compound & symmetry & method & remark & energy of mixing from CdHg3S2Te2 and CdHg3S2Se2 in the Amm2 structure [meV/atom] \\
\hline
orthorhombic Hg$_{3}$CdS$_{2}$TeSe & Amm2, #38 & DFT-LDA & doubtful: it includes the strain energy of another functional's geometry & 11.15 \\